1,2,4-triazole adsorbed on bare Mo(110) (non-dissociative adsorption, θ = 0.89 nm⁻²) was studied in r2SCAN+rVV10, where its d_min(C_ads-Mo_surf) equals 2.42 angstrom, its d_min(N_ads-Mo_surf) equals 2.12 angstrom, its maximum adsorption-induced C–N bond length change equals 0.144 angstrom, its largest N-N bond length change, adsorbed minus free molecule equals 0.107 angstrom and its maximum adsorption-induced C–H bond length change equals 0.021 angstrom.